* CeIrSi [Pnma]: r2SCAN magnetization M 0.0 μ_B/atom
* Ba7 I6 O4 [P1̄, no. 2]: r²SCAN+rVV10 magnetization M 0.0 μ_B/atom
* Bi1 Cu1 F6 [P1, no. 1]: r2SCAN largest local moment 1.20 μB, magnetization 0.00 T, lowest energy among non-FM spin configurations, referenced to FM -8 meV per magnetic atom
* Ge2 Lu1 Mn2 [I4/mmm, no. 139]: r2SCAN magnetization M 0.0 μ_B/atom